Calculated properties

bismuthyl nitrate(001) surface (Ibca)
functional: r²SCAN+rVV10
electron affinity E_ea calculated with a semilocal XC functional: 5.83 eV
semilocal IP: 8.75 eV

Cs2GaAlTe4 (cesium gallium aluminum telluride) (C2/c), (001) facet
functional: r²SCAN+rVV10
electron affinity E_ea calculated with a semilocal XC functional: 2.52 eV
semilocal IP: 4.45 eV

AgZnGaTe3 (Cm), (010) surface
functional: r²SCAN+rVV10
electron affinity E_ea calculated with a semilocal XC functional: 4.34 eV
semilocal IP: 4.85 eV

Sr3Hf2O7 (strontium hafnium oxide) (Ccce), (010) facet
functional: r²SCAN+rVV10
remark: the crystal distorts in a learned potential
electron affinity E_ea calculated with a semilocal XC functional: -0.42 eV
semilocal IP: 4.38 eV

BaCu2TiS4 (Ama2), (010) surface
functional: r²SCAN+rVV10
electron affinity E_ea calculated with a semilocal XC functional: 2.74 eV
semilocal IP: 4.35 eV

TlHo2(AsO4)3 (C2/c), (010) surface
functional: r²SCAN+rVV10
remark: 4f levels left out
electron affinity E_ea calculated with a semilocal XC functional: 5.68 eV
semilocal IP: 8.05 eV

ScGaO3 (Pna21), (010) surface
functional: r²SCAN
remark: a learned potential puts a cut that couldn't be used 0.30 J/m² lower
electron affinity E_ea calculated with a semilocal XC functional: 3.69 eV
semilocal IP: 7.97 eV

WBS4(001) surface (P1)
functional: r²SCAN+rVV10
electron affinity E_ea calculated with a semilocal XC functional: 3.93 eV
semilocal IP: 5.32 eV

Cs2Rb3Na2Ag8V5O20(001) surface (I-42m)
functional: r²SCAN+rVV10
remark: from the mean of two faces 1.8 eV apart; about 1.0 eV more on a face of like energy
electron affinity E_ea calculated with a semilocal XC functional: 2.49 eV
semilocal IP: 4.37 eV

silver(I) oxalate(001) surface (P2_1/c)
functional: r²SCAN+rVV10
remark: the crystal distorts in a learned potential
electron affinity E_ea calculated with a semilocal XC functional: 3.45 eV
semilocal IP: 6.13 eV

Cu2CdGeTeS3(11-2) surface (Cm)
functional: r²SCAN+rVV10
remark: a learned potential puts a cut that couldn't be used 0.12 J/m² lower
electron affinity E_ea calculated with a semilocal XC functional: 4.53 eV
semilocal IP: 5.05 eV

Sm3AlO6 (samarium aluminum oxide) (P2_1/c), (112) facet
functional: r²SCAN+rVV10
remark: about 0.5 eV more on a face of like energy; 4f levels left out
electron affinity E_ea calculated with a semilocal XC functional: 1.17 eV
semilocal IP: 6.02 eV

Ge4TeSe3(100) surface (Pmn2_1)
functional: r²SCAN+rVV10
remark: the crystal distorts in a learned potential
electron affinity E_ea calculated with a semilocal XC functional: 3.88 eV
semilocal IP: 4.56 eV

Cs2NaLi4SbTe2 (R3m), (11-20) surface
functional: r²SCAN+rVV10
remark: a learned potential puts a cut that couldn't be used 0.08 J/m² lower
electron affinity E_ea calculated with a semilocal XC functional: 1.78 eV
semilocal IP: 3.24 eV

Zn2SeS (P-4m2), (100) surface
functional: r²SCAN
electron affinity E_ea calculated with a semilocal XC functional: 3.99 eV
semilocal IP: 6.07 eV

Nb5V7O30 (Pm), (100) surface
functional: r²SCAN+rVV10
remark: a learned potential puts a cut that couldn't be used 0.18 J/m² lower
electron affinity E_ea calculated with a semilocal XC functional: 7.24 eV
semilocal IP: 9.05 eV

Cs2LiAlAsP(100) surface (P-1)
functional: r²SCAN+rVV10
electron affinity E_ea calculated with a semilocal XC functional: 1.24 eV
semilocal IP: 3.14 eV

wurtzite cuprous chloride(10-10) surface (P6_3mc)
functional: r²SCAN+rVV10
remark: a learned potential puts a cut that couldn't be used 0.13 J/m² lower
electron affinity E_ea calculated with a semilocal XC functional: 4.35 eV
semilocal IP: 5.36 eV

GaTi2VO8 (gallium titanium vanadium oxide) (Pc), (010) facet
functional: r²SCAN+rVV10
electron affinity E_ea calculated with a semilocal XC functional: 6.60 eV
semilocal IP: 8.61 eV

strontium metasilicate(001) surface (P2_12_12_1)
functional: r²SCAN+rVV10
electron affinity E_ea calculated with a semilocal XC functional: 0.62 eV
semilocal IP: 6.05 eV

TlGa2(BO3)3 (P-3c1), (10-14) surface
functional: r²SCAN+rVV10
electron affinity E_ea calculated with a semilocal XC functional: 5.06 eV
semilocal IP: 7.95 eV

Cu4In3AlSe8 (copper indium aluminum selenide) (P1), (001) facet
functional: r²SCAN+rVV10
electron affinity E_ea calculated with a semilocal XC functional: 4.84 eV
semilocal IP: 5.17 eV

In(SeO4)(OH) (P2_1/c), (100) facet
functional: r²SCAN+rVV10
electron affinity E_ea calculated with a semilocal XC functional: 5.13 eV
semilocal IP: 8.41 eV

In4As3P(010) surface (Pmm2)
functional: r²SCAN+rVV10
electron affinity E_ea calculated with a semilocal XC functional: 4.78 eV
semilocal IP: 5.11 eV

LaAsO4 (I41/amd), (100) surface
functional: r²SCAN
electron affinity E_ea calculated with a semilocal XC functional: 2.88 eV
semilocal IP: 7.80 eV

Sr2ZnIrO6 (strontium zinc iridium oxide) (I4/m), (100) facet
functional: r²SCAN+rVV10
remark: about 1.1 eV less on a face of like energy
electron affinity E_ea calculated with a semilocal XC functional: 5.13 eV
semilocal IP: 5.72 eV

PbSn(PO4)2(010) surface (P2_1/c)
functional: r²SCAN+rVV10
electron affinity E_ea calculated with a semilocal XC functional: 3.58 eV
semilocal IP: 8.34 eV

Mg2ScO2(BO3) (P2/m), (001) facet
functional: r²SCAN
remark: a learned potential puts a cut that couldn't be used 0.62 J/m² lower
electron affinity E_ea calculated with a semilocal XC functional: 1.23 eV
semilocal IP: 5.13 eV

Sr5LaAlHf3Ge2O18(11-20) surface (P3)
functional: r²SCAN
electron affinity E_ea calculated with a semilocal XC functional: 1.84 eV
semilocal IP: 6.71 eV

Cd3TeS2(010) surface (Fdd2)
functional: r²SCAN+rVV10
electron affinity E_ea calculated with a semilocal XC functional: 4.76 eV
semilocal IP: 5.94 eV

LuBi3O6 (lutetium bismuth oxide) (R-3), (10-10) facet
functional: r²SCAN
remark: a learned potential puts a cut that couldn't be used 0.12 J/m² lower
electron affinity E_ea calculated with a semilocal XC functional: 2.13 eV
semilocal IP: 5.03 eV

Ba2(PO4)I(112) surface (I4/mcm)
functional: r²SCAN+rVV10
remark: the crystal distorts in a learned potential
electron affinity E_ea calculated with a semilocal XC functional: 2.40 eV
semilocal IP: 6.22 eV